Formula; Space group; Case; Method; Remark; Result
•N=Si2 center near the interface of Si3N4 on Si(001); -; 4.1 Å into the amorphous Si3N4 from interface 2, total charge 0, reaction: N• + H2 → N-H + H; HISS; "one path at one site in one model; the start was held apart, and is no minimum; the H2 is bound to the site; the released atom ends up bonded, not free; a carrier stays in the bands, so the reacting atoms have another charge; not checked against measurements"; reaction energy (final less initial state) -0.91 eV
methylated amorphous SiO2 with 2.8 Si-CH3/nm² and 1.4 OH/nm² (model of SiOCH); -; "reaction [C2H3O2]* + Ru(acac)3 → acac* + [C2H3O2]Ru(acac)2 (Ru(acac)3 = tris(acetylacetonato)ruthenium) at a full inhibitor layer of acetic acid (bound by AcOH + OH* → C2H3O2* + H2O; 0.7 per nm²), surface cell area 1.45 nm²"; optB88-vdW//r²SCAN+rVV10; "not checked against measurements; one patch of a glass that a learned potential made; the by-product is still bonded; the slab may have a lower form"; reaction energy (from the separated reactants to an intermediate that still holds the by-product) 0.11 eV
O_i defect in amorphous In-Ga-Zn oxide, cation ratio In:Ga:Zn = 1:4:1; -; at a site where it rests at charge 0 as a peroxide ion, with O bonded to Ga at 1.89 Å, In at 2.11 Å, and O bonded to Ga at 1.94 Å, Zn at 2.10 Å; HISS; "a learned potential made the glass; not checked against measurements, and a related check on crystals missed; a single hole may be bound too weakly; one site in one model"; "transition level below conduction band (0/-1) 1.55 eV; transition level below conduction band (-1/-2) 1.88 eV; transition level above valence band (0/-1) 2.39 eV; transition level above valence band (-1/-2) 2.06 eV"
beta-carborundum; -; Si-site Pt; DFT (r2SCAN); this charge state isn't settled; "distance from the Pt atom to its nearest neighbour, C (charge 0) 2.05 Å; displacement of the Pt atom from the lattice site (charge 0) 0.01 Å"
thiospinel CuZr2S4; -; structure optimized with r2SCAN; LAK; -; product ρλ of resistivity and mean free path (constant mean free path) 22.2 ×10⁻¹⁶ Ω m²
cubic carbon (C); Fd-3m; (111) ISF, εzz = +3% (z ∥ plane normal), enthalpy at the corresponding fixed σzz; HSE06 on r²SCAN geometries; not checked against measurements; fault energy 140 mJ/m²
the gas-phase dissociative ionization e⁻ + WOI2 → WOI⁺ + I + 2 e⁻; -; -; CCSD(T)//ωB97X-D3(BJ); "not checked against measurements; some of this molecule's thresholds have a large triples correction"; thermochemical threshold energy at 0 K 11.44 eV
the aqueous cleavage of the Ta-O bond of TaO(OH)2-OTaO(OH)2 (a cluster model of Ta2O5) by two HF; -; 3 further explicit waters, etchant at 1 mol/L, its parts already together, a path on which the metal first binds the new group; ωB97M-V/C-PCM//B3LYP-D4; "this method missed its lab check; includes the metal's uptake of water; the metal may hold too few waters; forms with a further bridge, which can be much lower, were left out"; "Gibbs energy of the reactant complex relative to the separated reactants (25 °C) -123.7 kJ/mol; Gibbs energy of the first transition state relative to the separated reactants (Ta-F forms and H transfer, 25 °C) -103.0 kJ/mol; Gibbs energy of the first intermediate relative to the separated reactants (with the bond whole and a new group other than water on the metal, 25 °C) -188.4 kJ/mol; Gibbs energy of the second transition state relative to the separated reactants (Ta-F forms, 25 °C) -126.0 kJ/mol; Gibbs energy of the second intermediate relative to the separated reactants (with the bond whole and a new group other than water on the metal, 25 °C) -145.1 kJ/mol; Gibbs energy of the third intermediate relative to the separated reactants (with the bond whole and a new group other than water on the metal, 25 °C) -228.9 kJ/mol"
half-Heusler NiZnSb; -; -; PBEsol + Boltzmann transport with electron-phonon scattering; the same calculation in r2SCAN missed its lab check on Hall coefficients for a constant mean free path; "ordinary weak-field Hall coefficient at 295 K (negative if electron-like) 1.27 ×10⁻¹⁰ m³/C; phonon-limited Hall mobility at 295 K 17 cm²/(V s)"
clean RuAl(110) slab; -; "Cl atom (bonded to Nb, and to Ru of the surface; one of 4 alike) of intact adsorbed NbCl5, at a coverage of 1.00/nm²"; PBEsol ΔSCF on r²SCAN+rVV10 geometries; "its lab check passed, but had no case like this; at best metastable, as a reacted form is lower"; core-level Cl 2p3/2 binding energy (from the Fermi level, calibrated to one measured line) 198.66 eV
S vacancy in free-standing puckered monolayer GeS; -; -; hybrid DFT (HSE06); such values missed their lab check; "transition level above valence band (+1/0) 0.33 eV; transition level below conduction band (+1/0) 2.13 eV; transition level relative to the vacuum level (+1/0) -5.26 eV; transition level above valence band (0/-1) 2.08 eV; transition level below conduction band (0/-1) 0.38 eV; transition level relative to the vacuum level (0/-1) -3.51 eV"
fragmentation pathway [SiHF2Br]⁺ → SiHFBr + [F]⁺ (gas phase); -; -; ωB97M-V//ωB97X-D3(BJ); not checked against measurements; dissociation energy at 0 K 13.11 eV
monoclinic HfO2; P21/c; interstitial O, net spin 1 μB at charge -1 and 0 μB at charge -2; hybrid DFT (HSE06); "one charge is never the lowest (negative U); such energies were too low in their lab check"; "vertical emission energy if radiative (electron capture at charge -1) 1.69 eV; vertical photoionization energy (electron release from charge -2) 5.16 eV"
non-crystalline In-Zn oxide of metal composition In:Zn = 5:1; -; "In atom (bonded to 5 O; to 6 O without the defect; 2.50 Å from the defect) at an O vacancy holding one H (charge +1; as H on metal; the missing O was bonded to 4 In; nearest metals In at 2.2 Å, In at 2.3 Å, In at 2.5 Å, In at 2.7 Å and Zn at 2.9 Å)"; LAK on r²SCAN geometries; "such values missed their lab check, which had only other elements; a learned potential made the glass; the sign means little, as η is near 1"; quadrupole coupling C_Q of ¹¹⁵In -232 MHz
strontium-doped Hf0.5Zr0.5O2 in the polar Pca2_1 phase, Sr on 6.25% of cation sites with compensating V_O on 3.12% of O sites; -; (111) film, +2% biaxial strain, Hf15Zr15Sr2O62 SQS cell, single domain, axis 1 = long axis, axis 3 ∥ P (fluorite reference); DFT-PBEsol; "not checked against measurements; the polar phase is strongly distorted; the atoms moved further after the cell was relaxed, which leaves some stress"; "piezoelectric constant e33 -1.17 C/m²; piezoelectric constant e31 -1.30 C/m²; piezoelectric constant e32 -1.85 C/m²; piezoelectric constant e15 -0.18 C/m²; piezoelectric constant e24 0.51 C/m²"
cubic boron monoarsenide; F-43m; B-site Ru, q = +1, without phonon-carrier scattering; PBEsol (partly with r²SCAN force constants) + T-matrix and Boltzmann transport; "the same calculation in r2SCAN missed its lab check on dopants that give free carriers; from a small supercell, whose images affect the defect strongly"; "lattice thermal conductivity at 300 K (1e17 defects/cm³) 1230 W/(m K); lattice thermal conductivity at 300 K (1e18 defects/cm³) 1080 W/(m K); lattice thermal conductivity at 300 K (1e19 defects/cm³) 546 W/(m K); lattice thermal conductivity at 300 K (1e20 defects/cm³) 151 W/(m K); lattice thermal conductivity at 300 K (1e21 defects/cm³) 46.0 W/(m K)"
anatase-type TiO2 with Zr occupying 1 of the Ti sites in 8 formula units; -; (101)-oriented film under -2% biaxial strain, space group Cm; DFT (LDA); not checked against measurements; "strain energy relative to the stress-free cell 21.8 meV per formula unit; mean in-plane stress (positive if tensile) -4.9 GPa"
aqueous-phase [Hf(NCS)(OH)3(H2O)2]; -; "distorted octahedral, singlet, ligand bound by 1 N; ligand, in any protonation state: thiocyanate"; B3LYP-D4/C-PCM with no outer waters; -; highest harmonic wavenumber 3850 cm-1
beta-trisilicon tetranitride; -; Si-site Ge, total magnetic moment 1 μB for q = -1 and 0 μB for q = -2; hybrid DFT (HSE06); "one charge is never the lowest (negative U); it has rearranged away from the named sites; other motions may carry the capture; one vibration describes it poorly; such barriers missed their lab check, and real ones can be far lower"; Marcus capture barrier (hole capture at charge -2) 0.28 eV
electron-induced dipolar dissociation (DD) of an isolated PH molecule into P⁺ and H⁻; -; -; B2GP-PLYP-D3(BJ)//ωB97X-D3(BJ); not checked against measurements; thermochemical threshold energy at 0 K 12.82 eV
NiAl; Pm-3m; (3 -1 1) surface, unreconstructed, vicinal to Al-ended (100), second lowest-energy edge termination in PBEsol at midway chemical potentials, whose least coordinated atom is Al with 6 neighbours, stoichiometric; RPBE on rescaled PBEsol geometries; not checked against measurements; work function 3.89 eV
dimerized Si(100) slab (2×1 reconstruction, one terminal H per dimer atom); -; band of the antisymmetric Si-Cl stretch of Cl bonded to Si (2 modes per cell) at the reacting site after the step Si-H* + SiCl4 → Si-SiCl3* + HCl, 1.2 nm² surface cell; r²SCAN+rVV10; the product may have lower forms; "harmonic wavenumber of the band's lowest mode 562 cm-1; harmonic wavenumber of the band's highest mode 570 cm-1; harmonic wavenumber (as seen by a field normal to the surface) 562 cm-1; harmonic wavenumber (as seen by a field parallel to the surface) 567 cm-1"
Cl⁻ + CClI⁺ ion-pair channel of gas-phase CCl2I under electron impact; -; -; PBE0-D3(BJ)//ωB97X-D3(BJ); not checked against measurements; thermochemical threshold energy at 0 K 8.12 eV
reaction BC* → B* + C* on Al-terminated γ-TiAl(110); -; -; optB88-vdW//rev-vdW-DF2; the same calculation in rev-vdW-DF2 missed its lab check; activation barrier from the adsorbed reactant 1.22 eV